DFT results

crystal; space group; theory; result
Zr3TaCo8; R3m; r2SCAN; site moments (Ta) -0.11 μB
Ni5GaB2; Immm; r2SCAN; "mean Bader charge (Ni) 0.01 e; mean Bader charge (Ga) 0.36 e; mean Bader charge (B) -0.20 e"
Rb2Na2PaSe4; C2/m; HSE06; theoretical band gap 2.48 eV
BaReH9; Cmcm; HSE06; "theoretical least direct gap 5.10 eV; theoretical band gap with spin-orbit coupling 4.85 eV; theoretical least direct gap with spin-orbit coupling 4.85 eV"
KSbTeSe; P3m1; r2SCAN+rVV10 shifted to the HSE06 gap; "theoretical onset above band gap 0.57 eV; onset of direct absorption at 10 per μm 1.97 eV; direct absorption at 589 nm 18 per μm; efficiency of an ideal solar cell 0.5 μm thick by direct absorption 16.5 %"
KAgPuS3; P21/m; r2SCAN+rVV10 shifted to the HSE06 gap; "theoretical onset above band gap 0.00 eV; onset of direct absorption at 10 per μm 1.91 eV; direct absorption at 589 nm 13 per μm; efficiency of an ideal solar cell 0.5 μm thick by direct absorption 29.6 %"
CuCrHfS4; P2/m; r2SCAN; "mean Bader charge (Cu) 0.61 e; mean Bader charge (Cr) 1.39 e; mean Bader charge (Hf) 2.22 e; mean Bader charge (S) -1.06 e"
VCrP4; Cm; r2SCAN; "elastic constant (C44) 153 GPa; elastic constant (C55) 141 GPa; elastic constant (C66) 125 GPa; elastic constant (C15) 7.4 GPa; elastic constant (C25) 14.6 GPa; elastic constant (C35) -8.9 GPa"
Zr2InN; Cmcm; r2SCAN; states at the Fermi level 0.56 per eV per atom
Sc2SiP; Cmcm; r2SCAN; volume 18.6 Å³/atom
TaV2W3Mo6; Cmmm; r2SCAN; "interband ε2 (3 eV) 22; interband ε2 (5 eV) 20"
Ba3AlN3; P63/m; r2SCAN; bulk modulus 33 GPa
C4H14Cl4N2Pd; P21/c; r2SCAN+rVV10 shifted to the HSE06 gap; "onset of direct absorption at 1 per μm 2.93 eV; theoretical onset above band gap 0.03 eV; onset of direct absorption at 10 per μm 2.93 eV; direct absorption at 589 nm 0.00 per μm; efficiency of an ideal solar cell 0.5 μm thick by direct absorption 5.4 %"
AgSbSe2; R-3m; r2SCAN; "absorption of a small sphere in water (400 to 700 nm) 6.3 μm²/μm³; absorption of a small sphere in water (700 to 1350 nm) 0.87 μm²/μm³"
Cs3NdTm2Se6; C2/m; r2SCAN+rVV10; distance to the next valence band 0.00 eV
Ca4Pd2PtAg; R-3m; r2SCAN; states at Fermi level with spin-orbit coupling 0.23 per eV per atom